Calculated properties

With r2SCAN meta-GGA, we obtain for an intermetallic NdCr4Al8(110) slab in I4/mmm (terminated by a half-occupied layer of Cr over 2 Al) (remark: 4f moments left out) a magnetization integrated within the sphere around each topmost Cr atom of 3.45 Bohr magnetons. With r2SCAN meta-GGA, we obtain for a LaMnSbO(101) slab in P4/nmm (terminated by La over MnO) a magnetization integrated within the sphere around each topmost Mn atom of 4.17 Bohr magnetons. With r2SCAN meta-GGA, we obtain for the (150) face of samarium manganese silicide (SmMnSi2) in Cmcm (terminated by Mn over 2 Si) (remark: 4f moments left out) a magnetization integrated within the sphere around each topmost Mn atom of 3.69 Bohr magnetons. With r2SCAN+U, we obtain for the (10-10) surface of MgZnMnF6 in P-31c (ending in half a plane of Mn2F4 over MgZnF4) a magnetization integrated within the sphere around each topmost Mn atom of 4.06 Bohr magnetons. Calculations on the (001) surface of Sr2CoAuN in P4/mmm (ending in half a plane of CoAu over Sr2N) with r2SCAN meta-GGA yield a magnetization integrated within the sphere around each topmost Co atom of 1.80 Bohr magnetons. Calculations on an intermetallic Fe5Ga(110) slab in Cmmm (terminated by a half-occupied layer of Ga over Fe) with r2SCAN meta-GGA yield a magnetization integrated within the sphere around each topmost Fe atom of 3.00 Bohr magnetons. Calculations on a BaCu(PO4)F(010) slab in P212121 (terminated by a half-occupied layer of O over a half-occupied layer of O, Cu, O, P, F, BaO, BaO, F, P, O, Cu, 2 O, 2 O and Cu) with r2SCAN meta-GGA yield a magnetization integrated within the sphere around each topmost Cu atom of 0.62 Bohr magnetons. With r2SCAN meta-GGA, we obtain for the (210) surface of VNiSi in Pnma (ending in Si over V) a magnetization integrated within the sphere around each topmost V atom of 1.69 Bohr magnetons. With r2SCAN+rVV10, we obtain for a CrSbSe3(001) slab in Pnma (terminated by Se over Sb) a magnetization integrated within the sphere around each topmost Cr atom of 2.96 Bohr magnetons. With r2SCAN meta-GGA, we obtain for the (110) face of europium silicide (EuSi6) in Cmcm (terminated by 2 Si over Eu) a magnetization integrated within the sphere around each topmost Eu atom of 6.87 Bohr magnetons. Calculations on a Mn3(PO4)2(011) slab in P21/c (terminated by a half-occupied layer of O over Mn, a half-occupied layer of O and P) with r2SCAN+U yield a magnetization integrated within the sphere around each topmost Mn atom of 4.01 Bohr magnetons. With r2SCAN+rVV10, we obtain for a CrPSe3S(11-1) slab in C2/m (terminated by Se over Se, P and Cr) a magnetization integrated within the sphere around each topmost Cr atom of 2.78 Bohr magnetons. Calculations on the (112) surface of MnFe2B4 in Immm (ending in B over FeB) with r2SCAN meta-GGA yield a magnetization integrated within the sphere around each topmost Fe atom of 2.41 Bohr magnetons and a magnetization integrated within the sphere around each topmost Mn atom of 2.93 Bohr magnetons. With r2SCAN meta-GGA, we obtain for a L21 Ru2FeSn(110) slab (terminated by Ru2FeSn over Ru2FeSn) a magnetization integrated within the sphere around each topmost Fe atom of 3.30 Bohr magnetons and a magnetization integrated within the sphere around each topmost Ru atom of 0.82 Bohr magnetons. Calculations on the (121) surface of DyFeO3 in Pnma (ending in O over 2 O, O and O) with r2SCAN+U (remark: 4f moments left out) yield a magnetization integrated within the sphere around each topmost Fe atom of 3.75 Bohr magnetons. With r2SCAN meta-GGA, we obtain for a full-Heusler Fe2VSi(100) slab (terminated by a half-occupied layer of VSi over 2 Fe) a magnetization integrated within the sphere around each topmost Fe atom of 2.54 Bohr magnetons. Calculations on a SrMo3O6(PO4)2(001) slab in P21/m (terminated by O over O and O) with r2SCAN+U yield a magnetization integrated within the sphere around each topmost Mo atom of 0.01 Bohr magnetons. With r2SCAN+U, we obtain for a Ruddlesden-Popper Ca2MnO4(001) slab in I41/acd (terminated by O over Ca) a magnetization integrated within the sphere around each topmost Mn atom of 2.51 Bohr magnetons. With r2SCAN meta-GGA, we obtain for the (001) surface of AgCuPO4 in Pbca (ending in Ag over O) a magnetization integrated within the sphere around each topmost Cu atom of 0.68 Bohr magnetons. Calculations on the (010) face of palladium scandium fluoride (PdScF6) in P-1 (terminated by F over 2 F) with r2SCAN meta-GGA yield a magnetization integrated within the sphere around each topmost Pd atom of 0.59 Bohr magnetons. Calculations on an intermetallic Ti3AuAl2(010) slab in Cmmm (terminated by Ti over Al) with r2SCAN meta-GGA yield a magnetization integrated within the sphere around each topmost Ti atom of 1.08 Bohr magnetons. With r2SCAN+U, we obtain for the (01-12) face of barium manganese oxide (Ba3Mn2O8) in R-3m (terminated by O over Ba) a magnetization integrated within the sphere around each topmost Mn atom of 1.52 Bohr magnetons. Calculations on the (132) face of manganese iron oxide (MnFe3O5) in Cmcm (terminated by O (out of FeO) over Fe (out of FeO) and O) with r2SCAN+U yield a magnetization integrated within the sphere around each topmost Fe atom of 3.17 Bohr magnetons and a magnetization integrated within the sphere around each topmost Mn atom of 3.86 Bohr magnetons. With r2SCAN meta-GGA, we obtain for an intermetallic CaLa5In3(10-11) slab in P-62m (terminated by a half-occupied layer of LaIn over La) a magnetization integrated within the sphere around each topmost La atom of 0.04 Bohr magnetons. With r2SCAN+U, we obtain for a CaNiP2O7(001) slab in P-1 (terminated by 2 O over O) a magnetization integrated within the sphere around each topmost Ni atom of 1.72 Bohr magnetons. Calculations on an intermetallic Sc2Fe3Al(10-11) slab in P63/mmc (terminated by a half-occupied layer of Al over ScFe) with r2SCAN meta-GGA yield a magnetization integrated within the sphere around each topmost Fe atom of 2.77 Bohr magnetons. With r2SCAN+U, we obtain for a SrZnCr(PO4)2(-111) slab in P-1 (terminated by Zn (out of ZnO) over O (out of ZnO) and O) a magnetization integrated within the sphere around each topmost Cr atom of 2.97 Bohr magnetons. Calculations on the (201) face of mawbyite (PbFe2(AsO4)2(OH)2) (terminated by O over 2 O) with r2SCAN+U yield a magnetization integrated within the sphere around each topmost Fe atom of 3.92 Bohr magnetons. Calculations on a CaFe2(P2O7)2(001) slab in P-1 (terminated by a half-occupied layer of CaFe over O) with r2SCAN+U yield a magnetization integrated within the sphere around each topmost Fe atom of 3.82 Bohr magnetons. Calculations on a cubic K2MnF6(111) slab (terminated by K over 3 F) with r2SCAN+U yield a magnetization integrated within the sphere around each topmost Mn atom of 2.50 Bohr magnetons. Calculations on the (10-12) surface of Ba2CrNbO6 in P63/mmc (ending in half a plane of O over Nb) with r2SCAN+U yield a magnetization integrated within the sphere around each topmost Cr atom of 2.12 Bohr magnetons. Calculations on the (101) surface of EuPd2P2 in I4/mmm (ending in half a plane of Eu over Pd) with r2SCAN meta-GGA yield a magnetization integrated within the sphere around each topmost Eu atom of 6.85 Bohr magnetons.